First-principles data

## Cu₂PdPtO₄ (space group Pnnm, No. 58)
DFT-r2SCAN results
mean atomic volume: 11.7 Å³/atom